Computed values

formula & space group & theory & result \\
\hline
F9 Li2 Rb3 Zn1 & P$\bar{3}$m1 & r²SCAN & avg. Bader charge (Rb) 0.91 e; avg. Bader charge (Li) 0.92 e; avg. Bader charge (Zn) 1.76 e; avg. Bader charge (F) -0.70 e \\
Cu1 P1 Se3 & C2/m & r2SCAN+rVV10 & volume 22 A^3/atom \\
FeThBr6 & C2/c & r2SCAN+U+rVV10 & volume 33 A^3/atom \\
Ca1 O13 P3 Sn3 & P2$_{1}$/m & r²SCAN & volume 14 A^3/atom \\
Br6 Hg1 Th1 Tl2 & R3 & r2SCAN+rVV10 shifted to the HSE06 gap & ordinary index n$_{o}$ at 589 nm (E ⊥ c) 2.01; RI at 589 nm (along c) 2.10 \\
In1 Li3 O8 P2 & C2/m & r²SCAN & average electron effective mass 0.61 m₀ \\
Al1 In1 Se4 Zn1 & I$\bar{4}$ & r2SCAN+rVV10 & elastic stiffness C16 0.7 GPa \\
Mg13 Y5 Zn5 & Cmcm & r²SCAN & 4d-projected electron count per Y site in the occupied bands 2.7; barycentre of the filled part of the Y 4d band referenced to the Fermi energy -1.39 eV; 3d-projected electron count per Zn site in the occupied bands 10; barycentre of the filled part of the Zn 3d band referenced to the Fermi energy -7.27 eV \\
Ba9 Mg4 N1 & I4/m & r²SCAN & logarithmic volume derivative of the magnetic moment 0.44; bulk modulus of elasticity 13.8 GPa \\
CuAgSb & I4/mmm & r²SCAN & spectral width of the hyperbolic regime 0.00 eV; mean imaginary part of the interband dielectric function from 800 to 2500 nm 32 \\
MnFe2Rh & I-4m2 & r²SCAN & net magnetic moment μ 0.6 μB/atom \\
Pt1 Sc2 Zn1 & Fm$\bar{3}$m & r²SCAN & optical reflectivity R at 450 nm 30 %; optical reflectivity R at 550 nm 28 %; optical reflectivity R at 633 nm 45 %; optical reflectivity R at 650 nm 49 % \\
Al3 C4 Zr2 & P6$_{3}$/mmc & r²SCAN & ε$_{1}$ at 633 nm 8.8; optical dielectric constant (imaginary part, 633 nm) 7.1 \\
K2SrP2O6 & C2/m & r²SCAN & electron effective mass m$_{n}$* (density of states) 0.80 m₀; effective DOS N$_{c}$ (T = 300 K) 1.8e+19 per cm³; energy offset of the second conduction band from the first 1.11 eV; hole effective mass m$_{p}$* 1.6 m₀; density of states effective mass of holes 1.9 m₀; effective valence band density of states (300 K) 6.4e+19 per cm³ \\
Al1 Bi1 In2 Se6 & C2/c & r2SCAN+rVV10 & elastic stiffness C11 16.8 GPa; elastic stiffness C12 4.5 GPa; elastic stiffness C13 10.2 GPa; elastic stiffness C22 37.9 GPa; elastic stiffness C23 21.0 GPa; elastic stiffness C33 43.6 GPa \\
K2AgAlH6 & I4/mmm & r²SCAN & E$_{f}$ -0.2 eV/atom \\